DFT results

| Crystal | Case | Method | Remark | Result |
|---|---|---|---|---|
| bare Al(111) surface | ordered monolayer of the carboxylic acid C3H6O2 (R-COOH → RCOO* + ½ H2, R = ethyl), 3.63 molecules/nm², 1 per cell | rev-vdW-DF2 | this kind of calculation missed its lab check; such changes were mostly too negative; a thicker slab binds a little more weakly | overlayer-induced change in work function ΔW -1.61 eV |
| bare rutile TiO2(110) | ordered monolayer of the phosphonic acid C6H6F9O3P (R-PO(OH)2 → RPO3H* + H*, R = 1H,1H,2H,2H-perfluorohexyl, H* on a surface anion), 2.61 molecules per nm², 1 per cell | rev-vdW-DF2 | this kind of calculation missed its lab check; sensitive to the slab's thickness; such changes were mostly too negative | WF shift vs. uncoated substrate (flat-band vacuum-level step) 0.21 eV |
| bare Rh(111) surface | ordered monolayer of the phosphonic acid C11H25O3P (R-PO(OH)2 → RPO3H* + ½ H2, R = undecyl), 3.22 molecules/nm², 1 per cell | r2SCAN+rVV10 on rev-vdW-DF2 geometries | this kind of calculation missed its lab check; such changes were mostly too negative | overlayer-induced change in work function ΔW -1.25 eV |
| bare Ni(111) | ordered monolayer of the sulfonic acid C4H10O3S (R-SO3H → RSO3* + ½ H2, R = butyl), 4.81 molecules per nm², 1 per cell | optB88-vdW on rev-vdW-DF2 geometries | this kind of calculation missed its lab check; such changes were mostly too negative; noisy by about 0.05 eV | overlayer-induced change in work function ΔW -0.61 eV |
| bare monoclinic ZrO2(-111) | ordered monolayer of the carboxylic acid C12H22O2 (R-COOH → RCOO* + H*, R = undec-10-enyl, H* on a surface anion), 2.25 molecules per nm², 1 per cell | optB88-vdW on rev-vdW-DF2 geometries | this kind of calculation missed its lab check; such changes were mostly too negative | WF shift vs. uncoated substrate (flat-band vacuum-level step) -1.13 eV |
| clean α-Al2O3(0001) surface | ordered monolayer of the thiol C7H8S (R-SH → RS* + H*, R = benzyl, H* on a surface anion), 5.11 molecules/nm², 2 per cell | BEEF-vdW on rev-vdW-DF2 geometries | this kind of calculation missed its lab check; such changes were mostly too negative | WF shift vs. uncoated substrate (flat-band vacuum-level step) 1.04 eV |
| bare Cu(111) | ordered monolayer of the phosphonic acid C2H7O3P (R-PO(OH)2 → RPO3H* + ½ H2, R = ethyl), 5.21 molecules per nm², 2 per cell | r2SCAN+rVV10 on rev-vdW-DF2 geometries | this kind of calculation missed its lab check; such changes were mostly too negative | overlayer-induced change in work function ΔW -1.16 eV |
| bare Ta(110) | ordered monolayer of the carboxylic acid C7H6O2 (R-COOH → RCOO* + ½ H2, R = phenyl), 3.72 molecules per nm², 2 per cell | r2SCAN+rVV10 on rev-vdW-DF2 geometries | this kind of calculation missed its lab check; such changes were mostly too negative; a carboxylate has bent over, and binds through its carbon too | overlayer-induced change in work function ΔW -1.44 eV |
| bare Ag(111) surface | ordered monolayer of the carboxylic acid C7H6O2 (R-COOH → RCOO* + ½ H2, R = phenyl), 4.63 molecules/nm², 2 per cell | rev-vdW-DF2 | this kind of calculation missed its lab check; such changes were mostly too negative | overlayer-induced change in work function ΔW -0.79 eV |
| clean (10-10) facet of GaN | ordered monolayer of the thiol C6H6S (R-SH → RS* + H*, R = phenyl, H* on a surface anion), 4.06 molecules/nm², 2 per cell | r2SCAN+rVV10 on rev-vdW-DF2 geometries | this kind of calculation missed its lab check; such changes were mostly too negative | WF shift vs. uncoated substrate (flat-band vacuum-level step) -0.66 eV |
| bare Ir(111) surface | ordered monolayer of the alcohol C4H10O (R-OH → RO* + ½ H2, R = butyl), 4.49 molecules/nm², 2 per cell | rev-vdW-DF2 | this kind of calculation missed its lab check; such changes were mostly too negative | overlayer-induced change in work function ΔW -1.27 eV |
| bare rutile SnO2(110) | ordered monolayer of the phosphonic acid C11H23O3P (R-PO(OH)2 → RPO3H* + H*, R = undec-10-enyl, H* on a surface anion), 3.11 molecules per nm², 2 per cell | rev-vdW-DF2 | this kind of calculation missed its lab check; sensitive to the slab's thickness; such changes were mostly too negative; a proton has passed between the heads, so the equation gives their average form | WF shift vs. uncoated substrate (flat-band vacuum-level step) -1.18 eV |
| bare CoSi2(111), ending in a Si-Co-Si trilayer | ordered monolayer of the thiol C12H26S (R-SH → RS* + ½ H2, R = dodecyl), 5.47 molecules/nm², 2 per cell | BEEF-vdW on rev-vdW-DF2 geometries | this kind of calculation missed its lab check; such changes were mostly too negative | overlayer-induced change in work function ΔW -2.32 eV |